Task: estimate the r2SCAN+rVV10 result for La2 Na1 O6 P1 (C2, monoclinic).
Answer: mean atomic volume 14.9 Å³/atom

Q: What does r²SCAN give for CdH (Fm-3m)?
A: The mean atomic volume is 13.6 Å³/atom.